DFT results

the Cl-loss channel forming HfCl$_{2}$(NiPr$_{2}$)⁻ in DEA to gaseous HfCl$_{3}$(NiPr$_{2}$) was studied in B2GP-PLYP-D3(BJ)//ωB97X-D3(BJ) (remark: not checked against measurements), where its thermodynamic energy threshold E$_{thr}$ at 0 K equals 4.64 eV. the I-loss channel forming SnCl$_{2}$I⁻ in DEA to gaseous SnCl$_{2}$I$_{2}$ was studied in PBE0-D3(BJ)//ωB97X-D3(BJ) (remark: not checked against measurements), where its thermodynamic energy threshold E$_{thr}$ at 0 K equals -1.57 eV. the gas-phase dissociative electron attachment e⁻ + Re(O)Me → ReO⁻ + CH3 was studied in PBE0-D3(BJ)//ωB97X-D3(BJ) (remark: not checked against measurements), where its thermodynamic energy threshold E$_{thr}$ at 0 K equals 1.81 eV. Within CCSD(T)//ωB97X-D3(BJ), the electron-impact fragmentation of HfF$_{2}$Cl$_{2}$ gas into the cation HfF$_{2}$Cl⁺ and the atomic anion Cl⁻ (remark: not checked against measurements) is found to have a thermodynamic energy threshold E$_{thr}$ at 0 K of 9.69 eV. the gas-phase dissociative ionization e⁻ + Hf(NH2)3 → Hf(NH2)2 + NH2⁺ + 2 e⁻ was studied in PBE0-D3(BJ)//ωB97X-D3(BJ) (remark: not checked against measurements; the spin-orbit correction may lower a closed shell slightly too much), where its thermodynamic energy threshold E$_{thr}$ at 0 K equals 15.48 eV. Within ωB97M-V//ωB97X-D3(BJ), the gas-phase dissociative electron attachment e⁻ + Al(hfac) → Al + hfac⁻ (hfac: hexafluoroacetylacetonato) (remark: not checked against measurements) is found to have a thermodynamic energy threshold E$_{thr}$ at 0 K of 1.34 eV. the gas-phase dissociative electron attachment e⁻ + BH2(NEtMe) → BH2 + NEtMe⁻ was studied in r2SCAN-D4//ωB97X-D3(BJ) (remark: not checked against measurements), where its thermodynamic energy threshold E$_{thr}$ at 0 K equals 4.77 eV. the gas-phase dissociative electron attachment e⁻ + n-C3F7OCH3 → CH3OCF2CFCF3⁻ + F (parent molecule: heptafluoropropyl methyl ether) was studied in PBE0-D3(BJ)//ωB97X-D3(BJ) (remark: not checked against measurements), where its thermodynamic energy threshold E$_{thr}$ at 0 K equals 2.75 eV. Within ωB97M-V//ωB97X-D3(BJ), the ionizing electron–RuF(CO) collision in the gas phase that yields the RuF cation, a neutral CO fragment and 2 free electrons (remark: not checked against measurements) is found to have a thermodynamic energy threshold E$_{thr}$ at 0 K of 9.99 eV. Within ωB97M-V//ωB97X-D3(BJ), the gas-phase dissociative electron attachment e⁻ + SiF3(NHtBu) → SiF2(NHtBu)⁻ + F (remark: not checked against measurements) is found to have a thermodynamic energy threshold E$_{thr}$ at 0 K of 5.20 eV. H⁺ fragment ion production via e⁻ + TiHCl$_{3}$ → TiCl$_{3}$ + H⁺ + 2e⁻ in the gas phase was studied in ωB97M-V//ωB97X-D3(BJ) (remark: not checked against measurements; unsure, as CCSD(T) disagrees), where its thermodynamic energy threshold E$_{thr}$ at 0 K equals 15.47 eV. the gas-phase dissociative electron attachment e⁻ + Ni(C2Me2)(CO)3 → Ni(C2Me2)(CO)2⁻ + CO (C2Me2: 2-butyne) was studied in B2GP-PLYP-D3(BJ)//ωB97X-D3(BJ) (remark: not checked against measurements; the double hybrid and the other functionals disagree), where its thermodynamic energy threshold E$_{thr}$ at 0 K equals 1.33 eV. Within PBE0-D3(BJ)//ωB97X-D3(BJ), the gas-phase dissociative electron attachment e⁻ + SiMe(SH) → SiMe + SH⁻ (remark: not checked against measurements) is found to have a thermodynamic energy threshold E$_{thr}$ at 0 K of 1.58 eV. the electron-impact fragmentation of YCl$_{3}$ gas into the cation YCl$_{2}$⁺ and the atomic anion Cl⁻ was studied in CCSD(T)//ωB97X-D3(BJ) (remark: not checked against measurements), where its thermodynamic energy threshold E$_{thr}$ at 0 K equals 8.42 eV. Within r2SCAN-D4//ωB97X-D3(BJ), gas-phase I⁺ formation via e⁻ + SrI → Sr + I⁺ + 2e⁻ (remark: not checked against measurements; the neutral has a lower form) is found to have a thermodynamic energy threshold E$_{thr}$ at 0 K of 13.62 eV. Within r2SCAN-D4//ωB97X-D3(BJ), electron-attachment-induced NH3 loss from gas-phase Mo(CO)3(NH3) giving Mo(CO)3⁻ (remark: not checked against measurements) is found to have a thermodynamic energy threshold E$_{thr}$ at 0 K of -0.07 eV. Within r2SCAN-D4//ωB97X-D3(BJ), the gas-phase dissociative ionization e⁻ + Hf(NEtMe)3 → Hf(NEtMe)2⁺ (rearranged) + NEtMe + 2 e⁻ (remark: not checked against measurements) is found to have a thermodynamic energy threshold E$_{thr}$ at 0 K of 8.90 eV. Within ωB97M-V//ωB97X-D3(BJ), Cl⁺ fragment ion production via e⁻ + GaClI$_{2}$ → GaI$_{2}$ + Cl⁺ + 2e⁻ in the gas phase (remark: not checked against measurements) is found to have a thermodynamic energy threshold E$_{thr}$ at 0 K of 16.95 eV. the gas-phase ion-pair formation e⁻ + SiH3(CH2Ph) → SiH2(CH2Ph)⁺ (rearranged) + H⁻ + e⁻ was studied in CCSD(T)//ωB97X-D3(BJ) (remark: not checked against measurements), where its thermodynamic energy threshold E$_{thr}$ at 0 K equals 9.62 eV. the gas-phase dissociative electron attachment e⁻ + acnac → CH3NCCHC(O)CH3⁻ + CH3 (parent molecule: the neutral radical of the 4-methylamino-3-penten-2-onato ligand) was studied in B2GP-PLYP-D3(BJ)//ωB97X-D3(BJ) (remark: not checked against measurements), where its thermodynamic energy threshold E$_{thr}$ at 0 K equals 1.12 eV. I⁺ fragment ion production via e⁻ + InBr$_{2}$I → InBr$_{2}$ + I⁺ + 2e⁻ in the gas phase was studied in B2GP-PLYP-D3(BJ)//ωB97X-D3(BJ) (remark: not checked against measurements), where its thermodynamic energy threshold E$_{thr}$ at 0 K equals 12.87 eV. Within PBE0-D3(BJ)//ωB97X-D3(BJ), the gas-phase dissociative ionization e⁻ + GeOBr2 → GeBr2⁺ + O + 2 e⁻ (remark: not checked against measurements) is found to have a thermodynamic energy threshold E$_{thr}$ at 0 K of 12.79 eV. the gas-phase dissociative ionization e⁻ + RhCp(CO)(SMe2) → RhCp(SMe2) + CO⁺ + 2 e⁻ was studied in r2SCAN-D4//ωB97X-D3(BJ) (remark: not checked against measurements; a ground state's spin is unsure), where its thermodynamic energy threshold E$_{thr}$ at 0 K equals 16.51 eV. Within r2SCAN-D4//ωB97X-D3(BJ), the gas-phase ion-pair formation e⁻ + BCl3(PMe3) → BCl3⁻ + PMe3⁺ + e⁻ (remark: not checked against measurements) is found to have a thermodynamic energy threshold E$_{thr}$ at 0 K of 8.16 eV. Within PBE0-D3(BJ)//ωB97X-D3(BJ), electron-induced heterolytic cleavage of gas-phase LiH into the Li cation and the H anion (remark: not checked against measurements) is found to have a thermodynamic energy threshold E$_{thr}$ at 0 K of 7.15 eV. the gas-phase dissociative ionization e⁻ + Co(NH2)(chd) → Co(chd) + NH2⁺ + 2 e⁻ (chd: 1,3-cyclohexadiene) was studied in r2SCAN-D4//ωB97X-D3(BJ) (remark: not checked against measurements; a ground state's spin is unsure), where its thermodynamic energy threshold E$_{thr}$ at 0 K equals 14.56 eV. the EI fragmentation pathway AsF + e⁻ → As⁺ + F + 2e⁻ (gas phase) was studied in PBE0-D3(BJ)//ωB97X-D3(BJ) (remark: not checked against measurements; an atom's spin-orbit lowering may be too small), where its thermodynamic energy threshold E$_{thr}$ at 0 K equals 13.98 eV. the gas-phase dissociative electron attachment e⁻ + MoHF4 → MoHF3⁻ + F was studied in r2SCAN-D4//ωB97X-D3(BJ) (remark: not checked against measurements), where its thermodynamic energy threshold E$_{thr}$ at 0 K equals 2.80 eV. Within B2GP-PLYP-D3(BJ)//ωB97X-D3(BJ), the gas-phase dissociative ionization e⁻ + ICN → CN⁺ + I + 2 e⁻ (parent molecule: cyanogen iodide) (remark: this method's mean absolute error is over its lab check's limit) is found to have a thermodynamic energy threshold E$_{thr}$ at 0 K of 17.45 eV. the gas-phase dissociative electron attachment e⁻ + Si(tBu)Cl3 → SiCl3 + tBu⁻ was studied in B2GP-PLYP-D3(BJ)//ωB97X-D3(BJ) (remark: not checked against measurements), where its thermodynamic energy threshold E$_{thr}$ at 0 K equals 3.78 eV. Within PBE0-D3(BJ)//ωB97X-D3(BJ), the gas-phase dissociative ionization e⁻ + CHF2CF2CH2F → CHF2CF2CHF + H⁺ + 2 e⁻ (parent molecule: 1,1,2,2,3-pentafluoropropane) is found to have a thermodynamic energy threshold E$_{thr}$ at 0 K of 17.74 eV. dissociative electron attachment to gas-phase SbFBr yielding Br⁻ and SbF was studied in r2SCAN-D4//ωB97X-D3(BJ) (remark: not checked against measurements), where its thermodynamic energy threshold E$_{thr}$ at 0 K equals -0.43 eV.